Compound  Case  Theory  Remark  Result
O-site vacancy in the amorphous phase of Ga2O3  180-atom supercell, sample 4  HSE06 (relaxed in HSE06) + transition-state theory with r2SCAN prefactors  a learned potential made the glass; not checked against measurements; corrected for the glass's own relaxation; a lower path may be missing  log10 of the defect's diffusivity in cm²/s (at 100 °C, Fermi level at the conduction band minimum, with trapping at charge 0) -30.6; log10 of the defect's diffusivity in cm²/s (at 200 °C, Fermi level at the conduction band minimum, with trapping at charge 0) -24.2; log10 of the defect's diffusivity in cm²/s (at 300 °C, Fermi level at the conduction band minimum, with trapping at charge 0) -20.1; log10 of the defect's diffusivity in cm²/s (at 400 °C, Fermi level at the conduction band minimum, with trapping at charge 0) -17.1
interstitial H in loosely packed, low-density amorphous InGaZnO4 (5.24 g/cm³)  mean over samples  HISS + transition-state theory with r2SCAN prefactors  a learned potential made the glass; the activation energy is too high, to judge by measurements  log10 of the defect's diffusivity in cm²/s (charge +1, at 100 °C) -20.0; log10 of the defect's diffusivity in cm²/s (charge +1, at 200 °C) -16.1; log10 of the defect's diffusivity in cm²/s (charge +1, at 300 °C) -13.5; log10 of the defect's diffusivity in cm²/s (charge +1, at 400 °C) -11.8
interstitial H in amorphous In-Zn oxide (In:Zn = 2:1)  168-atom sample no. 8  DD-PBE0 + transition-state theory with r2SCAN prefactors  a learned potential made the glass; the activation energy is too high, to judge by measurements; corrected for the glass's own relaxation  log10 of the defect's diffusivity in cm²/s (charge +1, at 100 °C) -17.9; log10 of the defect's diffusivity in cm²/s (charge +1, at 200 °C) -14.3; log10 of the defect's diffusivity in cm²/s (charge +1, at 300 °C) -11.9; log10 of the defect's diffusivity in cm²/s (charge +1, at 400 °C) -10.3
oxygen vacancy in 1:3:2 amorphous In-Ga-Zn oxide (In:Ga:Zn cation ratio)  168-atom supercell, sample 4  HSE06 + transition-state theory with r2SCAN prefactors  a learned potential made the glass; not checked against measurements; corrected for the glass's own relaxation  log10 of the defect's diffusivity in cm²/s (charge +2, at 100 °C) -21.4; log10 of the defect's diffusivity in cm²/s (charge +2, at 200 °C) -17.1; log10 of the defect's diffusivity in cm²/s (charge +2, at 300 °C) -14.3; log10 of the defect's diffusivity in cm²/s (charge +2, at 400 °C) -12.3
an O vacancy in amorphous Ga-Zn oxide (Ga:Zn = 1:5)  150-atom sample no. 3  DD-PBE0 + transition-state theory with r2SCAN prefactors  a learned potential made the glass; not checked against measurements  log10 of the defect's diffusivity in cm²/s (charge +2, at 100 °C) -25.0; log10 of the defect's diffusivity in cm²/s (charge +2, at 200 °C) -20.2; log10 of the defect's diffusivity in cm²/s (charge +2, at 300 °C) -17.0; log10 of the defect's diffusivity in cm²/s (charge +2, at 400 °C) -14.8
an O vacancy in amorphous In-Ga-Zn oxide (In:Ga:Zn = 1:2:1)  171-atom sample no. 8  HSE06 + transition-state theory with r2SCAN prefactors  a learned potential made the glass; not checked against measurements; the highest saddle's energy is only estimated; corrected for the glass's own relaxation  log10 of the defect's diffusivity in cm²/s (charge +2, at 100 °C) -19.2; log10 of the defect's diffusivity in cm²/s (charge +2, at 200 °C) -15.4; log10 of the defect's diffusivity in cm²/s (charge +2, at 300 °C) -13.0; log10 of the defect's diffusivity in cm²/s (charge +2, at 400 °C) -11.3
an O vacancy in amorphous In-Ga oxide (In:Ga = 1:1)  180-atom sample no. 8  HSE06 + transition-state theory with r2SCAN prefactors  a learned potential made the glass; not checked against measurements  log10 of the defect's diffusivity in cm²/s (charge +2, at 100 °C) -23.6; log10 of the defect's diffusivity in cm²/s (charge +2, at 200 °C) -18.8; log10 of the defect's diffusivity in cm²/s (charge +2, at 300 °C) -15.7; log10 of the defect's diffusivity in cm²/s (charge +2, at 400 °C) -13.5
oxygen vacancy in 5:1:3 amorphous In-Ga-Zn oxide (In:Ga:Zn cation ratio)  168-atom supercell, sample 2  HSE06 + transition-state theory with r2SCAN prefactors  a learned potential made the glass; not checked against measurements; the highest saddle's energy is only estimated; corrected for the glass's own relaxation  log10 of the defect's diffusivity in cm²/s (charge +2, at 100 °C) -18.0; log10 of the defect's diffusivity in cm²/s (charge +2, at 200 °C) -14.7; log10 of the defect's diffusivity in cm²/s (charge +2, at 300 °C) -12.6; log10 of the defect's diffusivity in cm²/s (charge +2, at 400 °C) -11.1
hydrogen interstitial (H_i) in amorphous Ga-Zn oxide with Ga:Zn = 1:2  156-atom supercell, sample 3  HSE06 + transition-state theory with r2SCAN prefactors  a learned potential made the glass; the activation energy is too high, to judge by measurements  log10 of the defect's diffusivity in cm²/s (at 100 °C, Fermi level at the conduction band minimum, with trapping at charge -1) -18.9; log10 of the defect's diffusivity in cm²/s (at 200 °C, Fermi level at the conduction band minimum, with trapping at charge -1) -15.0; log10 of the defect's diffusivity in cm²/s (at 300 °C, Fermi level at the conduction band minimum, with trapping at charge -1) -12.5; log10 of the defect's diffusivity in cm²/s (at 400 °C, Fermi level at the conduction band minimum, with trapping at charge -1) -10.8
V_O defect in amorphous In-Zn oxide, In/Zn = 5/1  174-atom supercell, sample 5  HISS + transition-state theory with r2SCAN prefactors  a learned potential made the glass; not checked against measurements; corrected for the glass's own relaxation  log10 of the defect's diffusivity in cm²/s (charge +2, at 100 °C) -17.1; log10 of the defect's diffusivity in cm²/s (charge +2, at 200 °C) -13.3; log10 of the defect's diffusivity in cm²/s (charge +2, at 300 °C) -11.0; log10 of the defect's diffusivity in cm²/s (charge +2, at 400 °C) -9.5
interstitial H in amorphous In-Ga-Zn oxide (In:Ga:Zn = 4:2:3)  168-atom sample no. 3  HSE06 (relaxed in HSE06) + transition-state theory with r2SCAN prefactors  a learned potential made the glass; the activation energy is too high, to judge by measurements; corrected for the glass's own relaxation  log10 of the defect's diffusivity in cm²/s (at 100 °C, Fermi level at the conduction band minimum, with trapping at charge -1) -18.5; log10 of the defect's diffusivity in cm²/s (at 200 °C, Fermi level at the conduction band minimum, with trapping at charge -1) -14.8; log10 of the defect's diffusivity in cm²/s (at 300 °C, Fermi level at the conduction band minimum, with trapping at charge -1) -12.3; log10 of the defect's diffusivity in cm²/s (at 400 °C, Fermi level at the conduction band minimum, with trapping at charge -1) -10.6
V_O defect in amorphous Ga-Zn oxide, Ga/Zn = 5/1  mean over samples  DD-PBE0 + transition-state theory with r2SCAN prefactors  a learned potential made the glass; not checked against measurements  log10 of the defect's diffusivity in cm²/s (charge +2, at 100 °C) -23.6; log10 of the defect's diffusivity in cm²/s (charge +2, at 200 °C) -18.9; log10 of the defect's diffusivity in cm²/s (charge +2, at 300 °C) -15.8; log10 of the defect's diffusivity in cm²/s (charge +2, at 400 °C) -13.7
a-In-Ga-Zn-O (In:Ga:Zn = 2:1:3) containing an H_i defect  162-atom supercell, sample 5  HSE06 (relaxed in HSE06) + transition-state theory with r2SCAN prefactors  a learned potential made the glass; the activation energy is too high, to judge by measurements  log10 of the defect's diffusivity in cm²/s (charge +1, at 100 °C) -21.5; log10 of the defect's diffusivity in cm²/s (charge +1, at 200 °C) -17.2; log10 of the defect's diffusivity in cm²/s (charge +1, at 300 °C) -14.3; log10 of the defect's diffusivity in cm²/s (charge +1, at 400 °C) -12.4
a-In-Ga-Zn-O (In:Ga:Zn = 3:1:2) containing an H_i defect  168-atom supercell, sample 5  r2SCAN + transition-state theory  a learned potential made the glass; the activation energy is too high, to judge by measurements  log10 of the defect's diffusivity in cm²/s (charge +1, at 100 °C) -16.6; log10 of the defect's diffusivity in cm²/s (charge +1, at 200 °C) -13.4; log10 of the defect's diffusivity in cm²/s (charge +1, at 300 °C) -11.3; log10 of the defect's diffusivity in cm²/s (charge +1, at 400 °C) -9.9
an O vacancy in amorphous In-Ga-Zn oxide (In:Ga:Zn = 1:3:6)  154-atom sample no. 6  DD-PBE0 + transition-state theory with r2SCAN prefactors  a learned potential made the glass; not checked against measurements; corrected for the glass's own relaxation  log10 of the defect's diffusivity in cm²/s (at 100 °C, Fermi level at the conduction band minimum, with trapping at charge 0) -33.9; log10 of the defect's diffusivity in cm²/s (at 200 °C, Fermi level at the conduction band minimum, with trapping at charge 0) -27.3; log10 of the defect's diffusivity in cm²/s (at 300 °C, Fermi level at the conduction band minimum, with trapping at charge 0) -23.0; log10 of the defect's diffusivity in cm²/s (at 400 °C, Fermi level at the conduction band minimum, with trapping at charge 0) -20.0
hydrogen interstitial (H_i) in amorphous In-Zn oxide with In:Zn = 1:2  156-atom supercell, sample 5  r2SCAN + transition-state theory  a learned potential made the glass; the activation energy is too high, to judge by measurements  log10 of the defect's diffusivity in cm²/s (charge +1, at 100 °C) -18.1; log10 of the defect's diffusivity in cm²/s (charge +1, at 200 °C) -14.4; log10 of the defect's diffusivity in cm²/s (charge +1, at 300 °C) -11.9; log10 of the defect's diffusivity in cm²/s (charge +1, at 400 °C) -10.2
an O vacancy in amorphous Ga-Zn oxide (Ga:Zn = 1:1)  162-atom sample no. 7  HISS + transition-state theory with r2SCAN prefactors  a learned potential made the glass; not checked against measurements  log10 of the defect's diffusivity in cm²/s (charge +2, at 100 °C) -27.9; log10 of the defect's diffusivity in cm²/s (charge +2, at 200 °C) -22.1; log10 of the defect's diffusivity in cm²/s (charge +2, at 300 °C) -18.4; log10 of the defect's diffusivity in cm²/s (charge +2, at 400 °C) -15.8
interstitial H in amorphous In-Zn oxide (In:Zn = 1:3)  mean over samples  HSE06 + transition-state theory with r2SCAN prefactors  a learned potential made the glass; the activation energy is too high, to judge by measurements  log10 of the defect's diffusivity in cm²/s (charge +1, at 100 °C) -19.0; log10 of the defect's diffusivity in cm²/s (charge +1, at 200 °C) -15.2; log10 of the defect's diffusivity in cm²/s (charge +1, at 300 °C) -12.7; log10 of the defect's diffusivity in cm²/s (charge +1, at 400 °C) -11.0
interstitial H in amorphous In-Ga-Zn oxide (In:Ga:Zn = 2:3:1)  174-atom sample no. 6  r2SCAN + transition-state theory  a learned potential made the glass; the activation energy is too high, to judge by measurements  log10 of the defect's diffusivity in cm²/s (charge +1, at 100 °C) -20.4; log10 of the defect's diffusivity in cm²/s (charge +1, at 200 °C) -16.5; log10 of the defect's diffusivity in cm²/s (charge +1, at 300 °C) -14.0; log10 of the defect's diffusivity in cm²/s (charge +1, at 400 °C) -12.3
a-In-Ga-Zn-O (In:Ga:Zn = 5:1:6) containing an H_i defect  162-atom supercell, sample 2  HSE06 + transition-state theory with r2SCAN prefactors  a learned potential made the glass; the activation energy is too high, to judge by measurements  log10 of the defect's diffusivity in cm²/s (charge +1, at 100 °C) -14.2; log10 of the defect's diffusivity in cm²/s (charge +1, at 200 °C) -11.7; log10 of the defect's diffusivity in cm²/s (charge +1, at 300 °C) -10.1; log10 of the defect's diffusivity in cm²/s (charge +1, at 400 °C) -9.0
hydrogen interstitial (H_i) in amorphous In-Ga oxide with In:Ga = 1:5  180-atom supercell, sample 3  HSE06 (relaxed in HSE06) + transition-state theory with r2SCAN prefactors  a learned potential made the glass; the activation energy is too high, to judge by measurements  log10 of the defect's diffusivity in cm²/s (charge +1, at 100 °C) -22.5; log10 of the defect's diffusivity in cm²/s (charge +1, at 200 °C) -17.9; log10 of the defect's diffusivity in cm²/s (charge +1, at 300 °C) -14.9; log10 of the defect's diffusivity in cm²/s (charge +1, at 400 °C) -12.7
V_O defect in amorphous In-Ga oxide, In/Ga = 1/2  180-atom supercell, sample 1  HSE06 (relaxed in HSE06) + transition-state theory with r2SCAN prefactors  a learned potential made the glass; not checked against measurements; a lower path may be missing  log10 of the defect's diffusivity in cm²/s (at 100 °C, Fermi level at the conduction band minimum, with trapping at charge 0) -17.9; log10 of the defect's diffusivity in cm²/s (at 200 °C, Fermi level at the conduction band minimum, with trapping at charge 0) -14.1; log10 of the defect's diffusivity in cm²/s (at 300 °C, Fermi level at the conduction band minimum, with trapping at charge 0) -11.7; log10 of the defect's diffusivity in cm²/s (at 400 °C, Fermi level at the conduction band minimum, with trapping at charge 0) -10.0
oxygen vacancy in 3:2:1 amorphous In-Ga-Zn oxide (In:Ga:Zn cation ratio)  174-atom supercell, sample 1  r2SCAN + transition-state theory  a learned potential made the glass; not checked against measurements  log10 of the defect's diffusivity in cm²/s (charge +2, at 100 °C) -16.9; log10 of the defect's diffusivity in cm²/s (charge +2, at 200 °C) -13.6; log10 of the defect's diffusivity in cm²/s (charge +2, at 300 °C) -11.5; log10 of the defect's diffusivity in cm²/s (charge +2, at 400 °C) -10.0
oxygen vacancy in 10:1:1 amorphous In-Ga-Zn oxide (In:Ga:Zn cation ratio)  177-atom supercell, sample 5  DD-PBE0 + transition-state theory with r2SCAN prefactors  a learned potential made the glass; not checked against measurements  log10 of the defect's diffusivity in cm²/s (charge +2, at 100 °C) -18.8; log10 of the defect's diffusivity in cm²/s (charge +2, at 200 °C) -15.5; log10 of the defect's diffusivity in cm²/s (charge +2, at 300 °C) -13.3; log10 of the defect's diffusivity in cm²/s (charge +2, at 400 °C) -11.8
hydrogen interstitial (H_i) in amorphous Ga-Zn oxide with Ga:Zn = 2:1  mean over samples  r2SCAN + transition-state theory  a learned potential made the glass; the activation energy is too high, to judge by measurements  log10 of the defect's diffusivity in cm²/s (at 100 °C, Fermi level at the conduction band minimum, with trapping at charge -1) -17.7; log10 of the defect's diffusivity in cm²/s (at 200 °C, Fermi level at the conduction band minimum, with trapping at charge -1) -14.3; log10 of the defect's diffusivity in cm²/s (at 300 °C, Fermi level at the conduction band minimum, with trapping at charge -1) -12.0; log10 of the defect's diffusivity in cm²/s (at 400 °C, Fermi level at the conduction band minimum, with trapping at charge -1) -10.4
a-In-Ga-Zn-O (In:Ga:Zn = 4:1:1) containing an H_i defect  mean over samples  HISS + transition-state theory with r2SCAN prefactors  a learned potential made the glass; the activation energy is too high, to judge by measurements  log10 of the defect's diffusivity in cm²/s (at 100 °C, Fermi level at the conduction band minimum, with trapping at charge -1) -21.4; log10 of the defect's diffusivity in cm²/s (at 200 °C, Fermi level at the conduction band minimum, with trapping at charge -1) -17.2; log10 of the defect's diffusivity in cm²/s (at 300 °C, Fermi level at the conduction band minimum, with trapping at charge -1) -14.4; log10 of the defect's diffusivity in cm²/s (at 400 °C, Fermi level at the conduction band minimum, with trapping at charge -1) -12.4
interstitial H in amorphous In-Ga-Zn oxide (In:Ga:Zn = 1:4:1)  174-atom sample no. 8  DD-PBE0 + transition-state theory with r2SCAN prefactors  a learned potential made the glass; the activation energy is too high, to judge by measurements  log10 of the defect's diffusivity in cm²/s (charge +1, at 100 °C) -20.5; log10 of the defect's diffusivity in cm²/s (charge +1, at 200 °C) -16.3; log10 of the defect's diffusivity in cm²/s (charge +1, at 300 °C) -13.5; log10 of the defect's diffusivity in cm²/s (charge +1, at 400 °C) -11.5
V_O defect in amorphous In-Zn oxide, In/Zn = 1/1  162-atom supercell, sample 4  HSE06 (relaxed in HSE06) + transition-state theory with r2SCAN prefactors  a learned potential made the glass; not checked against measurements; the highest saddle's energy is only estimated  log10 of the defect's diffusivity in cm²/s (at 400 °C, Fermi level at the conduction band minimum, with trapping at charge 0) -12.0
an O vacancy in amorphous In-Ga-Zn oxide (In:Ga:Zn = 1:1:2)  162-atom sample no. 2  HSE06 + transition-state theory with r2SCAN prefactors  a learned potential made the glass; not checked against measurements  log10 of the defect's diffusivity in cm²/s (at 100 °C, Fermi level at the conduction band minimum, with trapping at charge 0) -19.9; log10 of the defect's diffusivity in cm²/s (at 200 °C, Fermi level at the conduction band minimum, with trapping at charge 0) -15.8; log10 of the defect's diffusivity in cm²/s (at 300 °C, Fermi level at the conduction band minimum, with trapping at charge 0) -13.3; log10 of the defect's diffusivity in cm²/s (at 400 °C, Fermi level at the conduction band minimum, with trapping at charge 0) -11.5
hydrogen interstitial in a-In2O3  180-atom supercell, sample 6  r2SCAN + transition-state theory  a learned potential made the glass; the activation energy is too high, to judge by measurements  log10 of the defect's diffusivity in cm²/s (charge +1, at 100 °C) -20.1; log10 of the defect's diffusivity in cm²/s (charge +1, at 200 °C) -16.1; log10 of the defect's diffusivity in cm²/s (charge +1, at 300 °C) -13.6; log10 of the defect's diffusivity in cm²/s (charge +1, at 400 °C) -11.8
hydrogen interstitial (H_i) in amorphous In-Ga oxide with In:Ga = 2:1  mean over samples  r2SCAN + transition-state theory  a learned potential made the glass; the activation energy is too high, to judge by measurements  log10 of the defect's diffusivity in cm²/s (charge +1, at 100 °C) -19.0; log10 of the defect's diffusivity in cm²/s (charge +1, at 200 °C) -15.3; log10 of the defect's diffusivity in cm²/s (charge +1, at 300 °C) -12.9; log10 of the defect's diffusivity in cm²/s (charge +1, at 400 °C) -11.2
interstitial H in amorphous In-Zn oxide (In:Zn = 1:5)  150-atom sample no. 4  HSE06 + transition-state theory with r2SCAN prefactors  a learned potential made the glass; the activation energy is too high, to judge by measurements  log10 of the defect's diffusivity in cm²/s (charge +1, at 100 °C) -16.2; log10 of the defect's diffusivity in cm²/s (charge +1, at 200 °C) -13.4; log10 of the defect's diffusivity in cm²/s (charge +1, at 300 °C) -11.6; log10 of the defect's diffusivity in cm²/s (charge +1, at 400 °C) -10.4